Simulation summary

crystal; symmetry; system; method; remark; isotropic ²⁷Al hyperfine coupling a [MHz]; axial ²⁷Al hyperfine coupling b (A∥ = a + 2b) [MHz]
θ-Al2O3; C2/m; Hf dopant on an Al site neighboring the Al vacancy, charge -1, spin 1/2, on the Al site with 4 O at a mean 1.77 Å and the Al site with 6 O at a mean 1.93 Å, about Cs symmetry, nucleus: Al with 4 O at 1.75 to 1.79 Å, 4.33 Å from the atom with the most spin, mean of 2 alike; DD-PBE0 on HSE06 geometries; the isotropic part lacks core polarization; 0.74; 0.34
AlN; -; Hf dopant on an Al site neighboring a Li dopant on an Al site, charge 0, spin 1/2, about C1 symmetry, nucleus: Al with 4 N at 1.87 to 1.91 Å, 1.91 Å from the atom with the most spin; DD-PBE0 on HSE06 geometries; the isotropic part lacks core polarization; -24.1; 1.33
h-BN; P6_3/mmc; Al dopant on a B site neighboring a C dopant on a B site, at the measured lattice, charge 0, spin 1/2, about C1 symmetry, nucleus: Al with 4 N at 1.75 to 2.09 Å, part of the defect, 2.72 Å from the atom with the most spin; r2SCAN on HSE06 geometries; the isotropic part lacks core polarization; 25.3; 2.62
monoclinic ZrO2; P2_1/c; Al dopant on a Zr site neighboring a F interstitial defect, charge -1, spin 1/2, about C1 symmetry, nucleus: Al with 5 O at 1.83 to 2.14 Å, part of the defect, 3.62 Å from the atom with the most spin; PBEsol on HSE06 geometries; "this charge is never the stable one; the isotropic part lacks core polarization"; -0.29; 0.28
rutile TiO2; P4_2/mnm; Al dopant on a Ti site neighboring a H interstitial defect, charge +1, spin 1/2, about C1 symmetry, nucleus: Al with 6 O at 1.87 to 1.96 Å, part of the defect, 1.94 Å from the atom with the most spin; hybrid DFT (HSE06); the isotropic part lacks core polarization; -19.6; 1.06
β-Ga2O3; -; Al dopant on a Ga site neighboring a Be dopant on a Ga site, charge 0, spin 1/2, on the Ga site with 4 O at a mean 1.84 Å and the Ga site with 6 O at a mean 2.00 Å, about C1 symmetry, nucleus: Al with 6 O at 1.88 to 2.00 Å, part of the defect, 4.68 Å from the atom with the most spin; r2SCAN on HSE06 geometries; the isotropic part lacks core polarization; -0.08; 0.18
monoclinic HfO2; -; Al dopant on a Hf site neighboring a Lu dopant on a Hf site, charge -1, spin 1/2, about C1 symmetry, nucleus: Al with 6 O at 1.85 to 2.16 Å, part of the defect, 1.89 Å from the atom with the most spin; hybrid DFT (HSE06); "this charge is never the stable one; the isotropic part lacks core polarization"; -13.7; 0.83
cubic diamond (C); -; Al substitutional neighboring a B substitutional, charge +1, spin 1/2, about Cs symmetry, nucleus: Al with 3 C at 1.80 to 1.84 Å and 1 B at 1.92 Å, part of the defect, 1.84 Å from the atom with the most spin; DD-PBE0 on HSE06 geometries; "probably depends on the cell's size; the isotropic part lacks core polarization"; -51.0; 17.4